Computed values

Crystal & Space group & Case & Method & Remark & Thermopower at 900 K for a doping level of 1e+18 cm⁻³ [μV/K] & Thermopower at 900 K for a doping level of 1e+19 cm⁻³ [μV/K] & Thermopower at 900 K for a doping level of 1e+20 cm⁻³ [μV/K] & Thermopower at 900 K for a doping level of 1e+21 cm⁻³ [μV/K] \\
\hline
hexagonal antiperovskite Ba$_3$SbN & P6$_3$/mmc, No. 194 & holes & r²SCAN+SOC & The undoped crystal's own electrons and holes change the coefficient by 10 μV/K or more up to 10¹⁸ per cm³ at 900 K, and the second set's often at heavier doping and lower temperature too. Those values hang on the gap, and on giving electrons and holes the same relaxation time. r2SCAN usually makes a gap too narrow. HSE06 gives these bands a gap of 1.30 eV & 537 & 363 & 198 & 106 \\
tetragonal WSc$_2$O$_6$ & P4$_2$/mnm, No. 136 & holes & HSE06+SOC & - & 723 & 525 & 328 & 145 \\
monoclinic WSr$_3$O$_6$ & C2/m, No. 12 & electrons & r²SCAN+SOC & - & -740 & -542 & -347 & -167 \\
orthorhombic ordered W$_{0.5}$Mo$_{0.5}$S$_2$ & Amm2, No. 38 & electrons & r²SCAN+SOC & The undoped crystal's own electrons and holes change the coefficient by 10 μV/K or more up to 10¹⁸ per cm³ at 900 K, and the second set's often at heavier doping and lower temperature too. Those values hang on the gap, and on giving electrons and holes the same relaxation time. r2SCAN usually makes a gap too narrow. HSE06 gives these bands a gap of 1.49 eV & -692 & -554 & -358 & -172 \\
tetragonal Pt$_4$Ti$_2$ZrSb$_4$ & I-42m, No. 121 & holes & HSE06+SOC & - & 762 & 571 & 374 & 186 \\
CuMg2GaS4 & I-42m & holes & r²SCAN+SOC & - & 888 & 689 & 491 & 294 \\
monoclinic NbCuO$_3$ & C2/m, No. 12 & holes & HSE06+SOC & The holes are so heavy that they may hop rather than move in bands, which the calculation assumes & 844 & 645 & 446 & 246 \\
tetragonal AlKF$_4$ & P4/mmm, No. 123 & holes & HSE06+SOC & The holes are so heavy that they may hop rather than move in bands, which the calculation assumes & 915 & 717 & 518 & 320 \\
orthorhombic MnRbO$_4$ & Pnma, No. 62 & holes & HSE06+SOC & The holes are so heavy that they may hop rather than move in bands, which the calculation assumes & 873 & 675 & 476 & 279 \\
huntite-type HoAl$_3$B$_4$O$_{12}$ & - & electrons & HSE06 & - & -772 & -573 & -375 & -174 \\
SrCaMgF6 & P-31c & holes & r²SCAN+SOC & The holes are so heavy that they may hop rather than move in bands, which the calculation assumes & 925 & 727 & 528 & 329 \\
orthorhombic ordered Sr$_{0.5}$Ca$_{1.5}$Ge & Pmc2$_1$, No. 26 & holes & r²SCAN+SOC & The undoped crystal's own electrons and holes change the coefficient by 10 μV/K or more up to 10¹⁸ per cm³ at 600 K and up to 10¹⁹ at 900 K, and the second set's often at heavier doping and lower temperature too. Those values, of which some even have their sign reversed, hang on the gap, and on giving electrons and holes the same relaxation time. r2SCAN usually makes a gap too narrow. HSE06 gives these bands a gap of 0.81 eV & -128 & 410 & 297 & 133 \\